interstitial H near the interface of Al2SiO5 on GaN(0001), 1.8 Å into the amorphous Al2SiO5 from interface 1, the Ga face, (0001), of GaN against Al2SiO5, bonded to 1 O at charge +1, bonded to 1 Si at charge -1 by hybrid DFT (HSE06) (remark: one site in one model; its depth differs with its charge) -> total spin magnetisation in charge state +1 0.00 μB, shortest bond distance from the H atom, to a neighbouring O, charge state +1 1.038 Å, IAO atomic charge of H for the defect in charge state +1 0.37 e
clean AlN(10-10) surface, surface N atom (bonded to 3 Al, and to Sn of the adsorbate; 0.1 Å above the adsorbate-free surface's top heavy atom) beside reacted Sn(NMe2)4 (split into C4H12N2Sn (on Al and N), C2H6N (on Al and N) and C2H6N (on Al)), coverage 0.59 per nm² by PBEsol ΔSCF on r²SCAN+rVV10 geometries (remark: its lab check passed, but had no case like this; other products may be lower) -> N 1s core ionization energy (relative to the vacuum level of the surface with no adsorbate, calibrated using one experimental peak) 401.02 eV, binding energy offset of the nitrogen 1s photoemission peak from the substrate's own peak -0.33 eV
α-molybdenum trioxide (Pnma), Cu in an interstitial position by hybrid DFT (HSE06) (remark: a lower state may be missing; a less sure level; less sure for a partly filled d or f shell; the host's gap is unsure; this method missed its lab check) -> (2+/+) double donor level above the valence band 2.28 eV, (2+/+) double donor level below the conduction band 1.24 eV, (+/0) donor level above the valence band 3.20 eV, (+/0) donor level below the conduction band 0.32 eV
3C-SiC (F-43m), Mn on Si's site, net spin 2 μB at charge +1 and 3 μB at charge 0 by HISS (remark: such values missed their lab check) -> photoluminescence linewidth at 0 K for recombination of a conduction-band electron with the defect in charge state +1 0.40 eV, emission linewidth at 0 K for hole capture by the 0 charge state 0.36 eV
a-InZnO (In:Zn = 1:3), O atom (bonded to 2 In and 1 Zn; to 3 In and 1 Zn without the defect; 1.34 Å from the defect) at interstitial H (charge +1; as a hydroxyl; nearest metals Zn at 2.4 Å, Zn at 2.5 Å, In at 2.6 Å, In at 2.7 Å and In at 2.7 Å) by DFT (r2SCAN) (remark: such values missed their lab check; a learned potential made the glass) -> ¹⁷O NMR quadrupolar coupling parameter C_Q 3.33 MHz, asymmetry parameter η of the electric field gradient tensor 0.54
SiO2 on Si(110), Si dangling bond (backed by three Si, a centre of the Pb family) near the interface, 0.9 Å into the Si from interface 1, total charge 0, reaction: Si• + H2S → Si-SH + H by HISS + transition-state theory with a kT/h prefactor (remark: one path at one site in one model; the bonds that change differ from those named; the released atom ends up bonded, not free; the products have a lower arrangement; not checked against measurements) -> decadic logarithm of the ZPVE-corrected rate constant of the reverse reaction in s⁻¹ at 125 °C 5.0, decadic logarithm of the ZPVE-corrected rate constant of the reverse reaction in s⁻¹ at 400 °C 8.5
CH₃ adsorbate on ruthenium (10-15) with ethylbenzene preadsorbed at an areal density of 1.8 nm⁻², 1.69 nm² cell, PhEt: ethylbenzene by RPBE//rev-vdW-DF2 (remark: the same calculation in rev-vdW-DF2 missed its lab check on clean surfaces; the clean surface's cell may differ in width) -> ΔΔE_ads vs. clean surface (positive = weaker binding) 0.40 eV
a-GaZnO (Ga:Zn = 2:1), Ga atom (bonded to 4 O; 3.50 Å from the defect) at an O vacancy with one H 3.5 Å away (charge -1; as H on metal; the missing O was bonded to 2 Ga and 1 Zn; the metals nearest to the vacant site are Ga at 1.3 Å, Ga at 1.8 Å, Zn at 2.1 Å, Ga at 3.2 Å and Ga at 3.5 Å) by DFT (r2SCAN) (remark: not checked against measurements; a learned potential made the glass; metals trap two of the electrons; without the cell's charged background, about 0.2 eV higher per unit of positive charge; with the core hole its sign may differ) -> initial-state contribution to the Ga 1s binding energy shift from the average over Ga atoms in the defect-free film 0.17 eV, initial-state gallium 1s core-electron binding energy minus that of the same atom without the defect -0.05 eV
gas-phase ion-pair formation e⁻ + CoCl2(SMe2) → CoCl2⁻ + Me2S⁺ + e⁻ by CCSD(T)//ωB97X-D3(BJ) (remark: not checked against measurements) -> thermochemical threshold Eth(0 K) 7.17 eV
monoclinic gallium oxide, interstitial O neighboring Al incorporated on the Ga sublattice, charge 0, at a 6-fold site of Ga and a 3-fold site of O, C1 symmetry by DFT (r2SCAN) -> O-O bond distance at the defect in a 80-site cell with one k-point 1.456 Å, average Al–O bond length (4 bonds of the defect Al, 80-site supercell, single k-point) 1.876 Å, total spin magnetic moment 0 μB
decomposition of adsorbed Ir(CH₂CHCH₂)(CO)₃ to adsorbed Ir(CH₂CHCH₂)(CO)₂ and adsorbed CO on Ir(211) with 7.7 preadsorbed O atoms per nm², 1.82 nm² cell by harmonic transition-state theory on RPBE//rev-vdW-DF2 (remark: may be too fast, as any rise to the separated fragments isn't counted) -> log10 of the reactive sticking probability at 300 °C, assuming no blocking by the layer -16.7
gas-phase ion-pair formation e⁻ + SbMe2(NEt2) → SbMe2⁻ + NEt2⁺ (rearranged) + e⁻ by ωB97M-V//ωB97X-D3(BJ) (remark: not checked against measurements) -> thermochemical threshold Eth(0 K) 6.43 eV